Computed values

Crystal & Space group & System & Functional & Result & lab value \\
\hline
MoSc$_2$C$_2$N & Immm & - & DFT-r2SCAN & crystal density 5.54 g/cc; formation energy with respect to competing phases 150 meV/atom; cohesive energy E$_c$ 6.50 eV/atom; N(E$_F$) 0.27 per eV per atom & - \\
Li3YF6 & R3 & no spin & DFT-r2SCAN & crystal density 3.46 g/cc; cohesive energy E$_c$ 5.02 eV/atom & - \\
NaLi2Ge & Fm-3m & - & DFT-r2SCAN & crystal density 2.59 g/cc; formation energy with respect to competing phases 69 meV/atom; cohesive energy E$_c$ 2.26 eV/atom; N(E$_F$) 0.45 per eV per atom & - \\
Ba2MgMoO6 & Fm-3m & - & DFT-r2SCAN & crystal density 6.14 g/cc; formation energy with respect to competing phases -38 meV/atom; cohesive energy E$_c$ 5.74 eV/atom & - \\
NbSnSe$_2$ & P6$_3$/mmc & - & DFT-r2SCAN & crystal density 6.47 g/cc; formation energy with respect to competing phases 23 meV/atom; cohesive energy E$_c$ 4.44 eV/atom; N(E$_F$) 0.30 per eV per atom & - \\
PbHg$_4$Mg$_3$ & Im$\bar{3}$m & - & DFT-r2SCAN & crystal density 9.84 g/cc; cohesive energy E$_c$ 1.30 eV/atom; N(E$_F$) 0.451 per eV per atom & - \\
ThTe$_2$I$_2$ & C2/m & - & r2SCAN+rVV10 & crystal density 6.14 g/cc; formation energy with respect to competing phases -10 meV/atom; cohesive energy E$_c$ 4.02 eV/atom & - \\
AgPt$_5$P & P4/mmm & - & r2SCAN+rVV10 & crystal density 17.21 g/cc; formation energy with respect to competing phases 27 meV/atom; cohesive energy E$_c$ 5.50 eV/atom; N(E$_F$) 0.73 per eV per atom & - \\
lautite (CuAsS) & Pnma & - & DFT-r2SCAN & crystal density 4.90 g/cc; formation energy with respect to competing phases -12 meV/atom; cohesive energy E$_c$ 3.48 eV/atom; N(E$_F$) 0.02 per eV per atom & CuAsS (lautite, Pna21): density 4.9 g/cm³ (measured) \\
NaRbGe$_2$I$_6$ & P2$_1$ & - & DFT-r2SCAN & crystal density 4.42 g/cc; formation energy with respect to competing phases 26 meV/atom; cohesive energy E$_c$ 2.52 eV/atom & - \\
NbBiO$_4$ & Cc & - & r2SCAN+rVV10 & crystal density 7.30 g/cc; cohesive energy E$_c$ 5.79 eV/atom & NbBiO4 (phase not stated): density 7.297 g/cm³ (from XRD lattice parameters) \\
MoFeLi$_3$O$_5$ & P1 & - & DFT-r2SCAN & crystal density 4.74 g/cc; formation energy with respect to competing phases 15 meV/atom; cohesive energy E$_c$ 5.00 eV/atom & - \\
NaCuZrS3 & Cmcm & - & DFT-r2SCAN & crystal density 3.87 g/cc; cohesive energy E$_c$ 4.67 eV/atom & - \\
Cu$_2$Ca$_3$O$_4$Br$_2$ & I4/mmm & - & optB86b-vdW & crystal density 4.50 g/cc; formation energy with respect to competing phases -2 meV/atom; N(E$_F$) 0.14 per eV per atom & - \\
Co$_2$SmN$_2$ & I4/mmm & spin polarisation off & DFT-r2SCAN & crystal density 8.92 g/cc; N(E$_F$) 0.61 per eV per atom & - \\
Sn$_2$Sr & Cmcm & - & r2SCAN+rVV10 & crystal density 5.56 g/cc; formation energy with respect to competing phases 158 meV/atom; cohesive energy E$_c$ 3.43 eV/atom; N(E$_F$) 0.54 per eV per atom & - \\
CsBr$_2$Cl & Pmn2$_1$ & - & r2SCAN+rVV10 & crystal density 3.78 g/cc; formation energy with respect to competing phases 18 meV/atom; cohesive energy E$_c$ 2.47 eV/atom & - \\
PdSrN & P4$_2$/mmc & - & r2SCAN+rVV10 & crystal density 6.23 g/cc; cohesive energy E$_c$ 4.35 eV/atom; N(E$_F$) 0.393 per eV per atom & - \\
CaAl2Se4 & Cccm & - & DFT-r2SCAN & crystal density 3.83 g/cc; formation energy with respect to competing phases 6 meV/atom; cohesive energy E$_c$ 4.17 eV/atom & - \\
NbNa$_3$Se$_4$ & Pmn2$_1$ & - & r2SCAN+rVV10 & crystal density 3.37 g/cc; formation energy with respect to competing phases 51 meV/atom; cohesive energy E$_c$ 3.73 eV/atom & - \\
Pd$_2$LiSb & Fm$\bar{3}$m & - & DFT-r2SCAN & crystal density 8.97 g/cc; formation energy with respect to competing phases -24 meV/atom; cohesive energy E$_c$ 3.69 eV/atom; N(E$_F$) 0.38 per eV per atom & - \\
Ni$_6$Si$_2$B & P$\bar{6}$2m & - & DFT-r2SCAN & crystal density 7.73 g/cc; formation energy with respect to competing phases -16 meV/atom; cohesive energy E$_c$ 5.29 eV/atom; N(E$_F$) 0.41 per eV per atom & - \\
HfCu$_2$Ba$_2$Se$_5$ & C2/m & - & r2SCAN+rVV10 & crystal density 6.59 g/cc; formation energy with respect to competing phases -6 meV/atom; cohesive energy E$_c$ 4.80 eV/atom & - \\
KIrSe2 & R-3m & - & DFT-r2SCAN & crystal density 7.06 g/cc; formation energy with respect to competing phases -12 meV/atom; cohesive energy E$_c$ 4.03 eV/atom & - \\